LDA gives SrGeSO6 (P312) (remark: doubtful) a direction-averaged hole mass m_h (harmonic mean) of 4.914 m_0.
TM predicts that MgHgO2 (R-3m) has a direction-averaged hole mass m_h (harmonic mean) of 1.303 m_0.
r²SCAN gives BaSrSnO4 (Cmcm) (remark: doubtful) a direction-averaged hole mass m_h (harmonic mean) of 1.496 m_0.
LDA gives Al6AsN5 (P31m) (remark: doubtful) a direction-averaged hole mass m_h (harmonic mean) of 1.587 m_0.
mTASK gives LiTlO2 (P3m1) a direction-averaged hole mass m_h (harmonic mean) of 1.084 m_0.
HSE predicts that Al2Se5 (I4/m) has a direction-averaged hole mass m_h (harmonic mean) of 0.678 m_0 and a highest zone-center phonon frequency of the computed cell of 419.7 cm^-1.
LDA predicts that CuYTe2 (R3m) (remark: doubtful: the gap is so narrow that the bands may be inverted) has a direction-averaged hole mass m_h (harmonic mean) of 0.307 m_0.
GGA-PBEsol predicts that Cd2Zr3O8 (C2/m) (remark: doubtful) has a direction-averaged hole mass m_h (harmonic mean) of 1.702 m_0.
GGA-PBEsol predicts that Al4PAsSb2 (P-4m2) has a direction-averaged hole mass m_h (harmonic mean) of 0.214 m_0, a G_VRH of 34.56 GPa, a Young's modulus (Voigt–Reuss–Hill average) of 87.97 GPa, a C11 of 118.2 GPa and a C12 of 27.45 GPa.
mBEEF predicts that Pb2SnSSe2 (Imm2) has a direction-averaged hole mass m_h (harmonic mean) of 0.119 m_0.
optB86b-vdW predicts that Sn3GeS6Se2 (P3m1) has a direction-averaged hole mass m_h (harmonic mean) of 0.509 m_0.
HISS gives silver thiophosphate (I-42m) (remark: doubtful) a direction-averaged hole mass m_h (harmonic mean) of 0.747 m_0.
WC gives YAgTeSe (Cmm2) a direction-averaged hole mass m_h (harmonic mean) of 0.455 m_0.
GGA-PBEsol predicts that Ba2AlNbO6 (Fm-3m) (remark: doubtful) has a direction-averaged hole mass m_h (harmonic mean) of 1.200 m_0.
r²SCAN gives YScO2S (P4mm) (remark: doubtful) a direction-averaged hole mass m_h (harmonic mean) of 0.937 m_0.
GGA-PBEsol predicts that K2Cd2F4BrCl (I4mm) (remark: doubtful) has a direction-averaged hole mass m_h (harmonic mean) of 2.268 m_0.